First-principles data

| Formula | Symmetry | Case | Theory | Result | measured |
|---|---|---|---|---|---|
| GaInO₃ | #161 | +3% biaxial strain parallel to (112̄0), zero out-of-plane strain | PBEsol | computed bandgap energy 1.0 eV | unstrained GaInO3 (β-Ga2O3 type, C2/m): band gap = 3.3 eV (approximate) |
| Al₂YLaO₆ | #123 | - | HSE06@PBE | computed bandgap energy 4.9 eV | - |
| Cu₉Ru₃V₄ | #187 | - | PBE | net magnetic moment μ 0.2 μB/atom | - |
| Li2S | Fm-3m | - | PBE+D3(BJ) | min. optical phonon freq. at Γ (imag. as negative) 362.6 1/cm | - |